formula, space group, case, theory, remark, theoretical band gap [eV]
MgNiO2, I41/amd, -1% biaxial strain in the (001) plane, OFR2, not the ground state, 0.16
InZnPt₂Sr, I4̄m2, -, M06-SX, -, 0.00
AlGa₂P₂As, Cm, -, sX-LDA, -, 1.73
AlIn₂Ir₃, P4/mmm, "+3.6% biaxial strain in the (001) plane, other dimensions held", HSE, -, 0.00